Simulation summary

Q: What does HSE06 hybrid DFT give for Nb on Al's site in InAlP2 [P-4m2]?
A: The zero-phonon line energy E_ZPL for capture of an electron by the defect with charge +1 is 1.48 eV, the reorganization energy for electron capture by the q = +1 defect is 0.16 eV, the mean energy of the phonons coupled to electron capture by a center of charge +1 is 39 meV, the HR factor S, lower limit (e⁻ capture, charge state +1) is 4.0, the classical CC-diagram barrier to nonradiative electron trapping by a defect of charge +1 is 2.81 eV and the luminescence band maximum for radiative capture of an electron by the defect with charge +1 is 1.32 eV.

Q: What does DD-RSH-CAM give for interstitial Au in zinc-blende ZnS [F-43m] (remark: a lower state may be missing; a charge may not be stable; this method missed its lab check on levels)?
A: The zero-phonon transition energy for hole capture by the q = 0 defect is 3.46 eV, the relaxation energy for hole capture in charge state 0 is 0.71 eV, the average vibrational quantum for hole capture by a center of charge 0 is 27 meV, the classical barrier for nonradiative hole capture in charge state 0 is 2.65 eV, the luminescence band maximum for radiative capture of a hole by the defect with charge 0 is 2.75 eV and the FWHM at 300 K of the luminescence from hole capture by a centre of charge 0 is 0.47 eV.